Formula  Space group  Functional  Result
Ba<sub>2</sub>As<sub>6</sub>O<sub>11</sub>  P-1  r²SCAN  energy spacing of the two uppermost valence bands 0.00 eV
La<sub>3</sub>Ni<sub>4</sub>Zn<sub>2</sub>  C2/m  r²SCAN  imaginary part of the dielectric constant due to interband transitions at 0.5 eV 78; imaginary part of the dielectric constant due to interband transitions at 0.75 eV 61; imaginary part of the dielectric constant due to interband transitions at 1 eV 37; imaginary part of the dielectric constant due to interband transitions at 1.25 eV 30; imaginary part of the dielectric constant due to interband transitions at 1.5 eV 24; imaginary part of the dielectric constant due to interband transitions at 2 eV 20
Ba<sub>3</sub>GaPu<sub>2</sub>O<sub>9</sub>  P-3m1  r²SCAN  μ_Pu 3.16 μ_B
ScCoB  Pnma  r²SCAN  real part of the dielectric constant at a wavelength of 633 nm 0.43; imaginary part of the dielectric function at 633 nm 23